Relaxed structures from a DFT study of In on Al's site near the interface of Al2O3 on As-terminated In0.5Ga0.5As(001)

They can include metastable forms and reference structures, such as a clean host or a free molecule. Learned potentials proposed many of the starting structures, and made any amorphous part.

A periodic cell (Al115As112Ga48H8In49O162, charge -1, net moment 1 μB), relaxed in HSE06:
494
Lattice="11.849 11.7451 0 -11.849 11.7451 0 -0.5169 -0.4714 31.2563" pbc="T T T"
As 7.954 13.882 0.136
As 4.16 4.76 0.225
As 0.908 12.448 0.205
As 4.178 16.475 0.177
As -3.72 7.746 0.28
As -10.931 12.502 0.277
As -3.872 13.848 0.262
As -1.211 16.545 0.323
As 0.643 18.237 0.316
As -3.749 19.526 0.286
As -1.219 4.848 0.397
H 5.261 5.786 0.441
H 5.26 17.524 0.379
As 0.649 6.51 0.507
As 3.443 9.351 0.606
As 9.62 9.711 0.638
As -8.394 9.371 0.71
As -2.242 9.698 0.658
In -0.051 14.493 1.525
In -0.067 2.783 1.582
In -6.054 8.715 1.569
In 5.764 8.754 1.552
Ga 2.652 11.476 1.591
In 5.749 14.695 1.603
Ga -9.205 11.494 1.662
Ga 8.528 11.781 1.694
In -6.124 14.689 1.665
Ga -3.312 11.752 1.759
Ga 2.579 17.483 1.799
Ga -2.824 17.645 1.824
In -0.112 20.29 1.808
Ga 2.618 5.738 1.909
Ga -2.849 5.927 1.883
In -0.153 8.614 1.897
As -7.721 13.066 3.026
As 4.135 13.068 2.968
As -4.475 4.393 3.106
As -1.748 13.133 3.108
As 10.068 13.144 3.106
As -4.461 16.143 3.101
As 4.166 18.913 3.146
As 4.186 7.208 3.187
As -4.592 10.168 3.211
As 7.257 10.191 3.18
As 1.421 15.865 3.237
As 1.421 4.123 3.301
As 1.401 10.133 3.3
As 1.362 21.844 3.292
As -1.706 7.287 3.521
As -1.693 19.018 3.463
In 11.567 11.596 4.643
In -6.189 11.652 4.643
In 5.652 11.668 4.614
Ga 2.853 14.471 4.637
Ga -3.154 14.559 4.582
Ga 8.678 14.57 4.593
In 5.721 5.71 4.671
Ga 2.8 8.639 4.691
Ga 8.659 8.729 4.732
In -0.259 11.607 4.664
Ga -8.998 14.462 4.687
In -0.126 17.37 4.734
In 5.698 17.451 4.665
Ga 2.799 20.359 4.66
In -0.13 5.642 4.776
Ga -3.201 8.741 4.781
As -7.716 10.125 6.129
As 4.133 10.159 6.134
As -10.426 12.995 6.107
As 1.433 13.025 6.103
As -4.517 13.076 6.083
As 7.314 13.082 6.08
As 4.175 15.932 6.149
As -1.803 15.957 6.146
As -4.54 18.934 6.143
As -1.816 4.22 6.162
As 4.192 4.193 6.16
As -4.57 7.194 6.154
As 1.454 7.167 6.178
As -1.798 10.168 6.207
As 10.043 10.151 6.188
As 1.454 18.89 6.155
In -0.161 2.744 7.573
Ga -3.175 5.731 7.615
Ga 2.807 5.678 7.604
In -0.181 8.64 7.622
In -6.13 8.671 7.637
In 5.726 8.671 7.594
Ga -9.08 11.547 7.627
Ga -3.172 11.627 7.622
Ga 2.759 11.58 7.636
Ga 8.671 11.622 7.594
In -6.073 14.489 7.643
In -0.164 14.491 7.584
In 5.76 14.498 7.642
Ga 2.797 17.413 7.605
Ga -3.156 17.454 7.612
In -0.177 20.366 7.598
As 4.162 7.156 9.046
As 10.082 13.04 9.043
As 1.424 4.22 9.051
As -4.517 4.253 9.101
As -1.796 7.181 9.095
As -10.427 10.066 9.098
As -4.509 10.131 9.093
As 1.406 10.103 9.112
As 7.333 10.125 9.052
As -7.68 13.005 9.096
As -1.763 13.043 9.074
As 4.147 13.038 9.109
As -4.498 15.975 9.11
As 1.414 15.966 9.067
As -1.779 18.907 9.087
As 4.149 18.883 9.07
Ga -3.108 2.769 10.509
In -0.202 5.662 10.522
Ga 2.798 8.591 10.528
Ga 8.685 8.654 10.534
Ga -9.049 14.507 10.522
In -0.186 23.308 10.522
In 5.72 5.699 10.552
Ga -3.15 8.667 10.59
In -6.082 11.558 10.612
In -0.203 11.572 10.584
In 5.761 11.556 10.559
Ga -3.111 14.489 10.559
Ga 2.776 14.524 10.565
In -0.202 17.396 10.554
In 5.71 17.44 10.59
Ga 2.784 20.305 10.562
As -1.736 4.154 12.019
As 4.166 4.193 12.035
As 1.415 7.108 11.965
As -4.531 7.166 12.033
As -7.638 9.984 12.01
As 4.198 10.03 11.98
As 10.065 10.116 11.994
As -10.446 13.069 11.963
As 1.387 13.084 12.016
As 7.383 13.064 11.97
As 1.402 18.832 12.035
As -4.545 18.923 12.001
As -1.776 10.118 12.093
As -4.453 13.038 12.067
As -1.757 15.905 12.058
As 4.14 15.956 12.088
Ga -9.045 11.537 13.287
Ga 2.825 11.561 13.329
Ga -3.155 5.632 13.407
Ga -3.201 17.392 13.405
In -0.241 20.312 13.429
Ga 2.725 5.623 13.467
In -0.111 8.606 13.462
Ga 8.768 11.661 13.464
In -6.021 14.532 13.535
In 5.811 14.476 13.504
In -0.133 2.735 13.576
In -6.08 8.569 13.634
In 5.76 8.616 13.576
Ga -3.116 11.602 13.625
In -0.175 14.478 13.63
Ga 2.716 17.371 13.583
As -10.478 10.162 14.708
As -1.724 7.029 14.797
As 1.459 10.203 14.805
As -7.628 12.891 14.763
As 4.162 12.963 14.831
As 4.032 7.102 14.918
As 7.405 10.233 14.888
As -1.895 18.834 14.852
As -4.467 4.231 14.975
As -1.7 1.278 15.095
As 1.455 4.173 15.095
As -4.429 10.061 15.079
As -4.523 16.091 15.066
As 4.075 18.83 15.063
As -1.719 13.033 15.198
As 1.389 15.915 15.179
Ga -9.146 8.805 16.234
Ga 8.75 8.714 16.296
Ga 2.864 8.825 16.293
Ga -8.94 14.239 16.327
Ga -2.89 8.522 16.361
In -6.232 11.436 16.441
In 5.672 11.535 16.41
Ga -3.033 2.874 16.511
In -0.25 5.676 16.486
In 5.54 5.702 16.538
In -11.993 11.371 16.491
Ga 2.784 14.19 16.494
Ga -3.158 14.617 16.545
In 5.651 17.268 16.518
In -0.372 17.444 16.462
In -0.048 11.448 16.609
As 0.664 19.643 17.449
As 0.791 7.912 17.491
As 6.583 7.937 17.529
As -4.423 7.027 17.715
As -9.82 12.32 17.723
As -7.242 15.264 17.746
H -3.443 12.007 17.809
H 8.442 12.055 17.828
As 2.144 12.225 17.835
As -4.564 13.028 17.827
As 7.349 13.109 17.809
As 4.527 15.239 17.84
As -1.122 9.417 17.911
As 4.7 9.571 17.864
As -8.032 10.188 17.933
As -1.24 21.15 17.887
As -1.791 4.402 18.175
As -1.878 16.253 18.277
H 1.14 7.631 18.936
H 1.053 19.407 18.891
In -6.157 8.479 18.977
Al 3.046 4.004 19.417
Al 3.023 15.822 19.533
Al -3.224 6.009 19.729
Al -0.106 3.725 19.837
O 1.45 4.7 19.752
O 9.707 11.438 19.769
O -2.247 11.541 19.827
O 1.395 16.51 19.813
O 0.068 1.928 19.899
Al 6.961 7.84 19.926
O -0.023 13.784 19.857
Al -0.161 15.563 19.909
O -4.932 17.63 19.868
O -2.196 7.325 20.128
O -5.046 9.919 20.059
Al -10.198 12.815 20.065
Al 1.507 12.844 20.088
Al -3.19 17.408 20.069
O 6.972 9.629 20.169
Al -4.4 13.503 20.249
O 4.545 12.13 20.346
O -7.218 12.209 20.319
Al 7.475 13.537 20.262
O -2.791 14.199 20.435
O -3.055 19.213 20.439
Al -1.377 1.032 20.48
O -2.658 2.269 20.502
O 3.869 5.198 20.548
Al 8.365 10.685 20.507
Al -1.483 12.924 20.454
O -9.052 14.246 20.499
Al -3.53 10.698 20.575
Al 5.662 10.854 20.616
O 2.719 14.297 20.64
O -4.777 6.302 20.673
Al 4.472 13.755 20.744
O 6.075 14.567 20.719
O 3.797 17.017 20.676
Al -7.332 13.808 20.789
O -5.718 14.597 20.789
Al 5.523 5.751 20.921
Al -6.156 11.018 20.902
O 7.163 11.923 20.941
Al 2.185 5.887 21.042
Al -6.473 6.087 21.122
O 5.507 7.523 21.109
O -6.896 7.769 21.068
Al 2.038 17.644 21.132
O -4.624 12.004 21.224
O -2.961 4.853 21.298
O -10.609 11.641 21.259
O 0.978 11.707 21.312
O 2.684 7.575 21.417
O 2.392 19.331 21.459
O -0.561 3.769 21.606
O 0.469 6.412 21.612
Al -1.92 8.153 21.554
O -0.657 15.624 21.637
O -3.069 16.65 21.694
O 0.223 18.163 21.749
Al -2.01 20.014 21.682
Al -2.471 3.327 21.949
O -0.308 8.892 21.932
O -2.761 9.748 21.867
O 9.118 9.894 21.897
O -0.333 20.731 21.86
Al 4.204 8.35 22.008
O 4.77 10.069 22.008
Al -8.069 8.564 22.127
O -7.202 10.22 22.149
Al -2.435 14.93 22.079
O -1.448 13.025 22.206
O -1.25 0.792 22.276
Al -3.962 5.849 22.318
Al 1.125 7.892 22.398
Al 0.564 10.434 22.378
Al -11.175 10.468 22.351
O 2.072 4.821 22.512
O -7.448 14.439 22.524
O 4.379 14.458 22.504
Al -5.609 15.083 22.549
Al 6.135 15.113 22.463
O -5.573 16.894 22.462
Al 0.932 19.631 22.473
Al 0.257 4.991 22.597
O -5.732 5.167 22.585
O 7.783 14.35 22.56
O 1.926 16.592 22.594
O -2.841 7.192 22.825
O -4.01 14.257 22.781
Al 2.703 15.037 22.785
Al 0.108 16.754 22.768
Al 2.782 3.308 22.916
O -9.855 9.457 22.991
O 1.893 9.481 23.047
Al -3.879 17.649 22.964
O -2.544 18.941 23.017
Al 9.768 10.892 23.207
Al -0.417 1.998 23.302
O 1.262 14.218 23.329
O 1.294 2.511 23.368
Al -2.291 10.303 23.45
Al -0.422 13.749 23.363
Al 4.808 11.053 23.554
O -1.775 3.095 23.656
O 4.133 7.775 23.716
Al -7.117 11.045 23.725
O 5.905 12.578 23.709
O -7.945 7.825 23.81
O -0.621 10.772 23.779
O -5.954 12.505 23.843
O -1.68 14.93 23.79
O -0.399 22.517 23.819
O 8.497 11.839 23.965
Al -4.283 13.02 24.006
Al 7.496 13.309 23.96
O -3.515 5.076 24.127
O 1.292 7.34 24.092
O -3.422 11.482 24.106
O 3.558 12.309 24.115
O 7.11 7.15 24.227
O -8.321 12.354 24.232
O 1.014 19.295 24.23
O -0.343 5.208 24.264
O 6.15 14.98 24.322
O 6.146 10.098 24.353
Al 4.642 13.76 24.423
O -5.8 14.982 24.362
Al 2.596 8.629 24.545
O 9.076 9.517 24.515
O -5.853 9.979 24.493
Al -7.177 13.741 24.516
O -3.55 16.691 24.486
O -0.432 17.052 24.479
Al -3.242 7.298 24.579
O -2.982 9.106 24.632
O 3.184 15.06 24.627
Al -3.031 19.539 24.623
O 3.263 3.372 24.699
O -5.015 6.918 24.663
Al -9.398 8.693 24.653
Al -1.947 4.498 24.828
Al -5.267 4.981 24.848
Al 5.424 7.256 24.785
O 3.784 10.015 24.824
Al -6.736 7.213 24.931
Al 7.732 10.532 24.918
O -0.049 1.492 24.993
O -8.199 10.06 24.963
O -0.021 13.162 24.992
Al -1.913 16.144 25.02
Al -4.253 10.222 25.085
Al -5.183 16.421 25.14
Al 1.544 14.121 25.216
O 4.836 17.238 25.238
Al 1.509 2.457 25.262
O 5.14 5.573 25.326
Al 0.856 6.105 25.298
Al -11.991 11.549 25.377
Al -0.179 11.491 25.35
Al 0.633 18.1 25.491
Al 3.018 11.469 25.644
O 7.931 13.524 25.721
Al -8.879 11.549 25.774
O -3.916 13.391 25.786
Al 3.38 16.399 25.822
Al 3.648 4.688 25.871
O -2.197 6.733 25.864
O 1.317 10.756 25.859
O 2.503 5.948 25.955
Al 5.341 9.913 25.965
O -10.54 10.818 25.989
O 2.292 17.736 26.021
O -2.223 18.857 25.971
Al -6.667 9.871 26.115
O 4.944 13.795 26.234
O 0.991 3.758 26.279
O 5.348 8.163 26.315
O 2.261 8.491 26.305
O 2.466 13.034 26.297
O -6.896 13.74 26.326
O 1.026 15.382 26.278
O -2.002 3.595 26.371
O -6.778 8.14 26.438
O -9.423 13.139 26.367
O 2.094 20.234 26.399
Al -2.299 1.801 26.495
O -1.53 11.818 26.486
O 10.327 11.894 26.464
Al 6.569 14.331 26.548
O -2.035 15.246 26.531
O -5.029 4.352 26.555
O 7.149 10.292 26.556
Al -2.311 13.454 26.641
O -4.857 10.179 26.71
Al -5.255 14.093 26.742
O -5.038 15.859 26.777
O 0.332 6.746 26.873
O 4.42 11.146 26.856
O -7.501 11.178 26.984
Al -1.264 7.504 27.159
O -0.735 9.235 27.186
O 0.18 18.524 27.225
Al 1.116 9.571 27.289
Al -1.56 19.546 27.428
O -0.748 21.13 27.369
Al 1.081 21.383 27.431
O 3.542 3.914 27.495
Al 2.155 7.037 27.457
Al 3.526 13.805 27.504
O 3.456 15.623 27.458
Al -8.329 13.846 27.597
Al 2.138 18.803 27.581
Al 1.105 3.712 28.012
Al 5.198 7.673 28.036
Al -1.235 10.802 27.956
Al 10.646 11.008 28.003
Al 1.132 15.399 28.007
Al -2.165 3.809 28.209
Al -5.107 4.964 28.202
Al -6.692 7.686 28.159
Al 7.741 10.079 28.206
O 6.911 13.91 28.238
O -2.455 2.024 28.276
O 3.84 6.572 28.256
O 8.515 8.496 28.267
Al -4.176 10.016 28.336
O 0.461 11.096 28.343
O 3.8 18.335 28.335
O 6.597 6.647 28.423
O -3.402 8.485 28.38
O -11.365 11.25 28.421
O -2.447 13.686 28.422
O -4.925 13.771 28.413
Al -2.163 15.477 28.403
Al -5.101 16.639 28.351
O -5.279 6.684 28.454
O 1.775 8.488 28.631
Al 4.766 11.273 28.611
O 1.851 13.865 28.638
O -0.488 15.925 28.633
O 1.876 2.217 28.694
O -0.509 4.154 28.677
O -3.41 4.988 28.692
O 1.685 5.337 28.73
O -2.802 11.121 28.706
O 9.051 11.205 28.697
Al -7.096 11.283 28.737
O 1.72 17.045 28.703
O 1.775 20.298 28.743
O -1.493 6.777 28.791
O 4.718 9.203 28.785
O -3.42 16.681 28.802
O -7.155 9.237 28.891
O 6.569 11.231 28.933
O 4.487 13.127 28.867
O -1.64 18.562 28.922
Al 3.61 4.948 29.01
O -7.376 13.146 28.961
Al 3.615 16.659 28.964
Al -0.077 17.638 29.021
Al -3.4 6.885 29.103
O -5.293 11.203 29.085
Al 7.981 12.67 29.053
O 5.438 15.927 29.109
O 2.995 11.081 29.172
Al -3.829 12.568 29.219
Al -3.466 18.637 29.155
Al -0.085 5.774 29.35
O -8.86 11.13 29.311
Al 1.543 12.199 29.322
O -6.4 15.889 29.251
Al -10.281 12.295 29.429
Al 3.062 9.321 29.556
Al 5.722 14.19 29.552
Al -8.802 9.368 29.682
Al -6.125 14.15 29.701
H -2.336 9.442 30.487
H 9.48 9.455 30.453

A periodic cell (Al115As112Ga48H8In49O162, charge -2), relaxed in HSE06:
494
Lattice="11.849 11.7451 0 -11.849 11.7451 0 -0.5169 -0.4714 31.2563" pbc="T T T"
As 7.966 13.923 0.107
As 4.169 4.753 0.236
As 0.905 12.444 0.207
As -3.877 13.822 0.231
As 4.173 16.494 0.179
As -3.725 7.751 0.266
As -10.96 12.475 0.254
As -3.744 19.487 0.3
As -1.229 4.845 0.394
H 5.268 5.782 0.45
As -1.21 16.56 0.398
H 5.257 17.543 0.372
As 0.643 6.507 0.508
As 0.648 18.236 0.479
As 3.454 9.348 0.609
As -2.241 9.697 0.647
As 9.602 9.698 0.64
As -8.427 9.348 0.676
In -6.073 8.725 1.539
In -0.046 14.478 1.543
In -0.072 2.771 1.563
In 5.772 8.738 1.557
Ga -9.217 11.483 1.632
Ga 2.657 11.472 1.59
In 5.756 14.695 1.579
Ga -3.316 11.748 1.748
Ga 8.524 11.791 1.676
In -6.115 14.676 1.655
Ga 2.616 5.733 1.907
Ga -2.856 5.924 1.879
In -0.154 8.613 1.894
Ga 2.625 17.462 1.867
Ga -2.845 17.654 1.874
In -0.155 20.337 1.876
As -7.727 13.056 3.006
As 4.142 13.069 2.961
As -4.482 4.393 3.102
As -1.756 13.122 3.11
As 10.063 13.144 3.099
As -4.468 16.126 3.114
As 4.184 7.2 3.188
As -4.603 10.165 3.193
As 7.26 10.193 3.175
As 4.182 18.932 3.166
As 1.415 4.112 3.288
As 1.401 10.13 3.298
As 1.429 15.844 3.261
As 1.375 21.864 3.309
As -1.713 7.287 3.514
As -1.702 19.015 3.509
In -6.196 11.648 4.633
In 5.652 11.664 4.611
Ga -3.156 14.547 4.592
Ga 8.673 14.569 4.59
In 5.713 5.7 4.678
Ga 2.799 8.634 4.691
In -0.262 11.599 4.665
In 11.563 11.606 4.653
Ga -9.001 14.454 4.677
Ga 2.863 14.454 4.651
In 5.706 17.452 4.675
Ga 2.8 20.364 4.678
In -0.135 5.636 4.767
Ga -3.21 8.739 4.773
Ga 8.647 8.736 4.752
In -0.119 17.36 4.752
As -7.712 10.128 6.136
As 4.134 10.153 6.133
As -10.425 12.998 6.111
As 1.43 13.017 6.104
As -4.525 13.066 6.082
As 7.313 13.079 6.078
As 4.178 15.931 6.15
As -4.546 18.926 6.147
As -1.818 4.217 6.158
As 4.185 4.18 6.158
As -4.569 7.197 6.157
As 1.449 7.159 6.173
As -1.806 10.163 6.202
As 10.044 10.154 6.194
As -1.804 15.946 6.151
As 1.456 18.889 6.163
In -0.162 2.746 7.578
Ga -3.175 5.73 7.615
Ga 2.801 5.669 7.604
In -0.187 8.633 7.618
In -6.13 8.67 7.647
In 5.725 8.664 7.6
Ga -9.081 11.546 7.636
Ga -3.18 11.617 7.625
Ga 2.755 11.574 7.633
Ga 8.672 11.622 7.599
In -6.079 14.478 7.647
In -0.164 14.484 7.594
In 5.761 14.496 7.643
Ga -3.157 17.446 7.617
Ga 2.8 17.411 7.613
In -0.177 20.366 7.607
As 4.161 7.146 9.042
As 10.086 13.036 9.044
As 1.425 4.213 9.057
As -4.52 4.254 9.097
As -1.8 7.179 9.093
As -10.425 10.064 9.104
As -4.514 10.129 9.102
As 1.395 10.104 9.102
As 7.338 10.117 9.051
As -7.682 12.999 9.105
As -1.771 13.036 9.073
As 4.142 13.033 9.099
As -4.5 15.964 9.108
As 1.414 15.964 9.069
As -1.776 18.898 9.087
As 4.148 18.882 9.076
Ga -3.109 2.769 10.502
In -0.204 5.661 10.521
Ga 2.794 8.593 10.51
Ga 8.694 8.647 10.54
In 5.757 11.551 10.548
Ga -9.052 14.497 10.54
In -0.182 23.307 10.534
In 5.713 5.682 10.554
Ga -3.156 8.659 10.599
In -6.09 11.549 10.631
In -0.215 11.566 10.588
Ga -3.119 14.476 10.568
Ga 2.776 14.518 10.564
In -0.198 17.395 10.565
In 5.71 17.438 10.596
Ga 2.787 20.304 10.578
As 1.416 7.123 11.94
As 7.378 13.056 11.948
As -1.737 4.149 12.006
As 4.167 4.181 12.046
As -4.539 7.164 12.041
As -7.644 9.98 12.03
As 4.193 10.026 11.965
As 10.08 10.102 12
As -10.44 13.053 11.982
As 1.38 13.08 12.011
As 1.405 18.829 12.044
As -4.544 18.909 11.988
As -1.788 10.115 12.099
As -4.462 13.032 12.079
As -1.755 15.895 12.054
As 4.141 15.945 12.084
Ga -9.043 11.526 13.339
Ga 2.821 11.556 13.319
Ga -3.151 5.624 13.4
Ga 2.716 5.641 13.444
Ga 8.766 11.659 13.443
Ga -3.204 17.378 13.401
In -0.105 8.608 13.453
In 5.819 14.466 13.495
In -0.206 20.329 13.465
In -0.136 2.735 13.575
In 5.757 8.604 13.554
Ga -3.143 11.581 13.646
In -6.046 14.493 13.571
In -0.179 14.47 13.639
Ga 2.728 17.364 13.59
In -6.084 8.565 13.659
As -1.722 7.037 14.769
As -10.455 10.154 14.783
As 1.463 10.203 14.804
As -7.669 12.898 14.829
As 4.159 12.958 14.816
As -1.898 18.834 14.833
As 4.035 7.104 14.901
As 7.401 10.218 14.854
As -4.456 4.212 14.963
As -1.708 1.259 15.063
As 1.438 4.222 15.051
As -4.469 10.071 15.12
As -4.529 16.082 15.058
As 4.074 18.812 15.078
As -1.726 13.016 15.196
As 1.387 15.915 15.18
Ga -2.902 8.5 16.343
Ga 8.753 8.719 16.276
Ga -9.108 8.787 16.323
Ga 2.864 8.813 16.289
In 5.664 11.504 16.372
Ga -9.044 14.295 16.353
Ga -3.014 2.847 16.492
In -0.266 5.684 16.466
In 5.533 5.7 16.533
In -11.97 11.449 16.539
In -6.341 11.382 16.534
Ga 2.797 14.194 16.489
Ga -3.18 14.589 16.533
In 5.697 17.276 16.516
In -0.378 17.459 16.452
In -0.046 11.442 16.613
As 0.79 7.906 17.479
As 6.589 7.932 17.517
As 0.635 19.654 17.47
As -4.296 6.932 17.712
As -9.808 12.376 17.662
As -7.248 15.276 17.708
H -3.48 11.978 17.799
H 8.444 11.998 17.821
As 2.156 12.227 17.828
As -4.597 13.006 17.814
As 7.349 13.056 17.755
As 4.561 15.224 17.825
As -1.126 9.404 17.892
As 4.707 9.562 17.862
As -1.267 21.175 17.867
As -7.962 9.997 18.121
As -1.74 4.356 18.158
As -1.869 16.221 18.247
H 1.138 7.625 18.923
In -6.037 8.394 18.856
H 0.969 19.385 18.921
Al 3.056 3.993 19.399
Al 3.062 15.8 19.524
O 1.485 4.739 19.743
Al -3.113 5.863 19.728
O 0.035 1.991 19.824
O -2.215 11.514 19.804
O -0.009 13.783 19.831
O 1.437 16.5 19.793
O -4.936 17.591 19.835
Al -0.063 3.768 19.863
Al 6.973 7.813 19.91
O 9.779 11.379 19.947
Al -0.133 15.564 19.875
O -5.001 9.876 20.008
Al -10.27 12.84 19.979
Al -3.198 17.344 20.026
O -2.129 7.219 20.123
Al 1.518 12.844 20.08
O 6.991 9.601 20.175
Al -4.419 13.472 20.231
Al 7.451 13.501 20.179
O -7.202 12.189 20.342
O -2.731 2.288 20.355
O 4.544 12.105 20.362
Al -1.479 12.918 20.409
O -2.803 14.173 20.401
O -3.053 19.143 20.42
Al -1.383 1.106 20.453
O 3.886 5.184 20.545
Al -3.505 10.669 20.542
O -9.059 14.236 20.469
O -4.687 6.098 20.628
Al 8.376 10.655 20.578
Al 5.671 10.828 20.608
O 2.741 14.293 20.671
O 6.092 14.53 20.742
O 3.844 16.985 20.67
Al -6.141 10.96 20.832
Al 4.489 13.726 20.776
Al -7.358 13.784 20.8
O -5.733 14.565 20.787
Al 5.536 5.718 20.901
O 7.162 11.902 20.93
Al 2.22 5.895 21.035
Al -6.377 5.98 21.101
O 5.542 7.491 21.12
O -6.742 7.66 21.099
Al 2.098 17.657 21.104
O -10.798 11.686 21.184
O -4.611 11.96 21.193
O 0.983 11.723 21.311
O -2.837 4.722 21.352
O 2.725 7.589 21.408
O 2.458 19.359 21.436
Al -1.888 8.112 21.517
O -0.425 3.787 21.647
O 0.508 6.447 21.597
O -0.645 15.628 21.598
O -3.067 16.601 21.659
O 0.277 18.178 21.681
Al -2.029 19.911 21.667
O -2.742 9.705 21.832
O -0.288 8.895 21.902
O -0.398 20.694 21.853
Al -2.398 3.122 21.976
Al 4.246 8.33 22.015
O 9.024 9.747 21.97
O 4.805 10.049 22.027
Al -7.921 8.476 22.068
O -7.181 10.167 22.105
Al -2.428 14.883 22.051
O -1.352 1.329 22.212
O -1.439 13.035 22.162
Al -3.862 5.744 22.294
Al 0.56 22.231 22.279
Al 1.163 7.921 22.373
Al 0.561 10.44 22.358
O -5.565 16.855 22.443
Al 0.965 19.664 22.417
O 2.111 4.872 22.539
O -7.453 14.444 22.531
O 4.408 14.427 22.53
Al -5.609 15.043 22.543
Al 6.197 15.045 22.496
O -5.663 5.105 22.61
Al 0.285 5.061 22.616
O 7.826 14.255 22.612
O 1.957 16.597 22.563
Al 2.72 15.029 22.75
Al 0.139 16.763 22.694
O -2.816 7.16 22.786
O -4.007 14.218 22.761
Al -3.888 17.572 22.925
Al 2.808 3.361 22.959
O -9.997 9.516 22.997
O 1.903 9.511 23.034
O -2.582 18.882 23.04
Al -0.391 2.23 23.326
Al -0.408 13.741 23.327
O 1.267 14.235 23.305
O 1.351 2.54 23.431
Al -2.291 10.241 23.426
Al 9.613 10.511 23.412
Al 4.813 11.026 23.579
O -1.756 3.28 23.74
O 4.131 7.777 23.727
Al -7.125 11.038 23.671
O 5.917 12.536 23.749
O -0.55 22.631 23.709
O -7.951 7.842 23.776
O -0.631 10.756 23.756
O -5.956 12.495 23.815
O -1.68 14.897 23.764
O 8.463 11.67 24.021
Al -4.274 12.97 23.974
Al 7.543 13.185 23.966
O 1.318 7.38 24.08
O -3.426 11.425 24.077
O 3.561 12.299 24.116
O -3.521 5.163 24.152
O -8.318 12.359 24.201
O 1.062 19.244 24.151
O -0.282 5.281 24.289
O 7.061 7.048 24.274
O 6.109 10.038 24.418
Al 4.643 13.751 24.422
O -5.786 14.972 24.362
O 6.154 14.966 24.358
O -0.425 17.031 24.396
Al -3.261 7.229 24.536
Al 2.59 8.651 24.542
O -5.87 9.963 24.455
Al -7.172 13.735 24.508
O -3.537 16.654 24.459
Al -9.423 8.722 24.585
O -2.98 9.047 24.613
O 3.176 15.06 24.618
O 3.294 3.38 24.732
O -5.042 6.958 24.673
O 8.99 9.36 24.667
Al -3.103 19.365 24.687
Al -5.279 5.008 24.801
Al 5.38 7.223 24.819
O 3.761 10.018 24.847
Al -1.928 4.655 24.9
Al -6.76 7.226 24.914
O -8.213 10.071 24.905
O -0.096 1.584 25.011
Al -4.264 10.158 25.045
O -0.009 13.145 24.952
Al -1.892 16.121 24.983
Al 7.66 10.448 25.052
Al -5.179 16.426 25.133
Al 1.533 14.14 25.192
O 4.833 17.244 25.197
Al -0.186 -0.121 25.29
Al 1.518 2.473 25.29
Al 0.895 6.169 25.301
Al -0.182 11.48 25.319
O 5.126 5.541 25.356
Al 0.703 18.028 25.376
Al 2.996 11.484 25.644
Al -8.903 11.543 25.722
O 7.968 13.517 25.695
O -2.163 6.654 25.819
O -3.911 13.358 25.753
Al 3.411 16.392 25.803
Al 3.642 4.677 25.912
O -10.6 10.84 25.884
O 1.307 10.753 25.855
O 2.522 5.961 25.979
Al 5.266 9.879 26.025
O 2.334 17.728 25.988
O -2.306 18.71 26.046
Al -6.691 9.868 26.071
O 4.931 13.814 26.237
O 1.021 3.76 26.318
O 5.303 8.126 26.344
O 2.256 8.49 26.308
O 2.446 13.054 26.282
O -6.897 13.719 26.32
O 0.973 15.395 26.253
O 2.096 20.274 26.34
O -2.006 3.66 26.401
O -6.825 8.146 26.423
O 10.296 11.885 26.41
O -9.427 13.119 26.362
Al -2.252 1.85 26.453
O -5.038 4.39 26.527
O -1.523 11.801 26.461
Al 6.578 14.366 26.463
O -2.017 15.218 26.497
Al -2.314 13.426 26.603
O -4.872 10.146 26.67
O 7.055 10.255 26.659
Al -5.249 14.077 26.703
O -5.01 15.841 26.766
O 0.342 6.757 26.886
O 4.373 11.158 26.879
O -7.532 11.156 26.954
O 0.216 18.541 27.019
Al -1.274 7.482 27.148
O -0.74 9.217 27.172
Al 1.11 9.561 27.286
Al -1.355 19.384 27.342
O -0.785 21.079 27.301
Al 1.045 21.395 27.35
O 3.55 3.891 27.527
Al 2.167 7.041 27.482
Al 3.509 13.817 27.493
O 3.4 15.635 27.455
Al 2.074 18.819 27.516
Al -8.331 13.818 27.595
Al -1.238 10.787 27.931
Al 10.591 10.958 27.928
Al 1.1 3.7 28.043
Al 1.108 15.402 27.983
Al 5.217 7.649 28.071
Al -6.746 7.684 28.139
O -2.443 2.035 28.249
Al -2.175 3.826 28.219
Al -5.133 4.982 28.175
O 6.91 13.938 28.178
O 3.842 6.563 28.295
O -3.386 8.452 28.317
Al -4.181 9.981 28.288
Al 7.667 10.08 28.314
O 0.454 11.082 28.341
Al -2.171 15.445 28.341
O 3.737 18.341 28.317
O 6.596 6.596 28.432
O -5.321 6.699 28.448
O 8.383 8.514 28.437
O -11.415 11.224 28.356
O -4.935 13.733 28.377
O -2.463 13.658 28.381
Al -5.082 16.601 28.354
O 1.784 8.496 28.638
Al 4.748 11.317 28.628
O 1.826 13.863 28.621
O 1.86 2.188 28.693
O -0.514 4.146 28.706
O -3.44 4.999 28.694
O -2.812 11.09 28.671
Al -7.124 11.239 28.711
O 9.019 11.216 28.662
O -0.511 15.86 28.681
O 1.642 17.05 28.728
O 1.712 20.296 28.681
O 1.685 5.327 28.751
O -1.498 6.757 28.78
O 4.728 9.199 28.786
O -3.391 16.658 28.796
O -7.205 9.231 28.881
O 4.468 13.159 28.864
O -1.564 18.54 28.906
Al 3.617 4.932 29.03
O -5.305 11.158 29.047
O 6.532 11.291 28.988
Al 7.992 12.712 29.003
O -7.384 13.104 28.955
Al 3.573 16.674 28.96
Al -3.412 6.877 29.095
O 5.408 15.943 29.081
Al -3.444 18.63 29.144
O 2.992 11.091 29.198
Al -3.846 12.53 29.18
O -8.909 11.111 29.269
Al 1.528 12.2 29.317
O -6.379 15.85 29.259
Al -0.112 17.498 29.309
Al -0.084 5.771 29.353
Al -10.331 12.261 29.386
Al 5.732 14.211 29.501
Al 3.075 9.325 29.559
Al -8.868 9.351 29.639
Al -6.122 14.107 29.675
H -2.337 9.444 30.474
H -2.349 21.154 30.461
